ZrTe in Fm-3m, cubic by r²SCAN => D_calc 7.185 g/cc, ⟨dNN⟩ 2.935 Å, a 5.870 Å, closest interatomic contact involving zirconium 2.935 Å
TiCrSi3C5 in P3m1, trigonal by r²SCAN => D_calc 3.653 g/cc, ⟨dNN⟩ 1.909 Å, a 3.139 Å, c-axis length 13.01 Å, average nearest-neighbor distance at the 4-coordinate Cr site 1.948 Å
InGa2Al3As6 in P3m1 by r²SCAN => D_calc 4.577 g/cc, ⟨dNN⟩ 2.473 Å, a 4.049 Å, c-axis length 20.05 Å, average nearest-neighbor distance at the 4-coordinate As site 2.490 Å
BaNa4P2 in R-3m, rhombohedral by HSE06 => D_calc 2.735 g/cc, ⟨dNN⟩ 2.952 Å, a 4.881 Å, c-axis length 25.72 Å, average nearest-neighbor distance at the 14-coordinate Ba site 3.544 Å
GaTi2N in R3m, rhombohedral by r²SCAN => D_calc 5.771 g/cc, ⟨dNN⟩ 2.249 Å, a 2.985 Å, c-axis length 20.08 Å, average nearest-neighbor distance at the 12-coordinate Ga site 2.884 Å; vs experimental value: GaTi2N (P63/mmc): density 5.75 g/cm³ (theoretical density from lattice parameters)
PbGe3 in P-4m2, tetragonal by r²SCAN => D_calc 6.504 g/cc, ⟨dNN⟩ 2.561 Å, a 4.227 Å, c-axis length 6.073 Å, average nearest-neighbor distance at the 4-coordinate Pb site 2.695 Å
ordered Mg0.25Zn0.75Te in P-43m, cubic, -3% isotropic strain within the (110) plane by r²SCAN => D_calc 5.266 g/cc, ⟨dNN⟩ 2.631 Å, minimum distance from Mg to its nearest neighbors 2.722 Å, distance from Mg to its farthest first-shell neighbor 2.742 Å, lattice strain Δd/d0 of the (110) planes 2.542 %
NiCu3La6 in Amm2, orthorhombic by r²SCAN => D_calc 6.720 g/cc, ⟨dNN⟩ 3.064 Å, a 5.143 Å, b lattice parameter 5.145 Å, c-axis length 20.22 Å, mean Cu–neighbor distance (8 nearest neighbors) 3.123 Å